Computed values

Task: estimate the PBEsol + SOC result for MgAu2Ga in P63/mmc, no. 194.
Answer: resistivity ρ_a at T = 300 K 7.2 uOhm cm and resistivity parallel to c at 300 K 20 uOhm cm

Task: estimate the DFT (r2SCAN) result for Sr3Al2Sn2 in Immm, no. 71.
Answer: resistivity ρ_a at T = 300 K 49 uOhm cm, 300 K resistivity in the b direction 63 uOhm cm and resistivity parallel to c at 300 K 490 uOhm cm

Task: estimate the PBEsol + SOC result for ordered Hf0.5Zr0.5C in P4/mmm, no. 123.
Answer: resistivity ρ_a at T = 300 K 16 uOhm cm and resistivity parallel to c at 300 K 16 uOhm cm

Task: estimate the DFT-PBEsol result for FeIr3 in Pm-3m, no. 221.
Answer: resistivity ρ_a at T = 300 K 18 uOhm cm and resistivity parallel to c at 300 K 26 uOhm cm

Q: What does DFT (r2SCAN) give for NiRh4Zn5 in P4/mmm, no. 123?
A: The resistivity ρ_a at T = 300 K is 5.0 uOhm cm and the resistivity parallel to c at 300 K is 8.5 uOhm cm.

Task: estimate the DFT (r2SCAN) result for Hf2GaSb3 in P-4m2, no. 115.
Answer: resistivity ρ_a at T = 300 K 21 uOhm cm and resistivity parallel to c at 300 K 110 uOhm cm

Q: What does DFT (r2SCAN) give for SrMgIn3 in I-4m2?
A: The resistivity ρ_a at T = 300 K is 16 uOhm cm and the resistivity parallel to c at 300 K is 34 uOhm cm.

Task: estimate the DFT (r2SCAN) result for YMgAg in P-62m, no. 189.
Answer: resistivity ρ_a at T = 300 K 46 uOhm cm and resistivity parallel to c at 300 K 23 uOhm cm